Formula  Space group  Case  Method  Remark  Result
CoIr16Si15  Cm  isolated Co impurity  r²SCAN  with the Co on Ir  enthalpy of solution of the dopant -0.26 eV; dopant solution energy at the solubility limit 0.10 eV; solute misfit volume ΔV -3.4 Å³; vacancy–solute binding energy Eb -0.22 eV
Sr6ZrO8  Fm-3m  -  a learned potential, on slabs that it relaxed and DFT didn't  -  ⟨γ⟩_Wulff (MLIP-relaxed slabs, not DFT-relaxed) 0.74 J/m²; fractional contribution of the dominant facet family to the Wulff surface area, using MLFF-relaxed rather than DFT-relaxed slabs 100 %; Wulff shape flatness (MLIP-relaxed slabs, no DFT relaxation) 1; equilibrium crystal shape (ECS) elongation from MLFF-relaxed slabs without DFT relaxation 1; ECS sphericity from MLFF-relaxed slabs without DFT relaxation 0.806
Ag16Mg8Ge7O28(CO4)  I-4  -  r²SCAN  -  formation enthalpy -1.4 eV atom⁻¹
BaCu4As2  R-3m  (11-26) surface  GGA-PBEsol  -  work function Φ 3.6 eV
La3CSb  P63/mmc  -  r²SCAN  -  rigidity modulus 25 GPa; E-modulus 62 GPa
TbAs3Te6  P21/m  -  r2SCAN+rVV10  -  formation enthalpy -0.4 eV atom⁻¹
Sc6AsS5  C2/m  -  r²SCAN  -  rigidity modulus 60 GPa; E-modulus 150 GPa
Y4TiN4  I4/m  -  r²SCAN  -  rigidity modulus 92 GPa; E-modulus 226 GPa
CuMnGaS3  C2221  -  r2SCAN+rVV10  -  ρ 4.10 g/cc; energy above the lowest-energy combination of other phases 6 meV/atom; cohesive energy per atom 4.14 eV atom⁻¹
CaTa2Ru3  P-3m1  -  r²SCAN  -  volume per atom 16 A^3/atom
CaGeSe2  Pnma  -  the study of doping limits (r2SCAN+rVV10, against HSE06's band edges)  -  VBM-referenced Fermi energy at the hole-doping limit 0.02 eV; CBM energy minus n-type Fermi-level pinning energy 0.62 eV; max(n-type doping limit below CBM, p-type doping limit above VBM) 0.62 eV
Zn2GeS4  I-42m  -  r²SCAN  -  formation enthalpy -0.7 eV atom⁻¹
BaGa2SiS6  P1  -  r2SCAN+rVV10  -  magnetic moment 0.0 μB per atom
In3VO6  R-3  (11-20) surface  r2SCAN+U  -  adsorption energy for CO bound to a cationic metal or metalloid centre -0.38 eV
Ge(TeO3)2  P21/c  -  r²SCAN  -  static relative permittivity εr screening a point charge 8.3
Hf8TaTe7Se32  C2/m  -  vdW-DF-cx  the magnetic order is undecided  max. atomic moment 0.29 Bohr magnetons; μ0M 0.01 T